Computed values

Within MACE-MPA-0 (machine-learned potential), PbZn4S3Se2 (R3m) (remark: without LO-TO splitting) is found to have a maximum zone-center phonon frequency (no LO-TO splitting) of 310 cm^-1.
Within MACE-MPA-0 (machine-learned potential), tetragonal TaW4Cr4 (I4/mmm) ((001) biaxial strain, ε = -2%) is found to have a volume per atom of 14.1 Å^3/atom.
rhombohedral KAg2SbCl6 (R3) was studied in LDA (remark: doubtful: it includes the strain energy of another functional's geometry), where its formation enthalpy equals -1.03 eV per atom.
orthorhombic Ta6NbWC4N4 (Fmm2) (+2% strain applied along the [010] axis) was studied in PBEsol, where its volume per atom equals 10.9 Å^3/atom.
triclinic ZnTl3AsSe4 (P1) ((001) biaxial strain, ε = -0.5%) was studied in PBEsol, where its volume per atom equals 27.9 Å^3/atom.
Within PBEsol, trigonal Au7Cu2 (P-31m) is found to have a formation enthalpy of 0.00 eV per atom.
Within r2SCAN, orthorhombic TiNb2 (Cmcm) ((100) biaxial strain, ε = -2%) is found to have a maximum first-shell Ti–neighbour separation r_max of 3.423 Å and an out-of-plane strain ε_⊥ for the (100) orientation of 2.430 %.
In experiments on unstrained TiSi (Pnma), the band gap is 0 eV (metallic, no gap). FeB-type TiSi (Pnma) (under +4.5% shear between [001] and [010]) was studied in HSE06, where its calculated band gap equals 0.00 eV.